Simulation summary

Task: estimate the transition-state theory on r2SCAN+rVV10 (no better than guessing on published processes) result for the initial uptake of tricarbonyl(trimethylenemethane)ruthenium after the inhibitor acetic acid (100 Pa; a layer with a one-molecule gap in each cell wherever it stays) on clean Ru(0001) compared with amorphous Al2O3 with an OH density of 7.2 nm⁻² (precursor partial pressure 10 Pa) (remark: this method missed its lab check on sticking probabilities; first steps on ideal surfaces, not a film's selectivity; one patch of a glass that a learned potential made; the slab has a lower form; this approach missed its lab check on selectivity; uptake on Al2O3 is rough; uptake on Ru(0001) is rough).
Answer: log10 of the uptake rate on Ru(0001) over that on Al2O3 (150 °C) -0.7, log10 of the uptake rate on Ru(0001) over that on Al2O3 (250 °C) -0.5 and log10 of the uptake rate on Ru(0001) over that on Al2O3 (350 °C) -0.3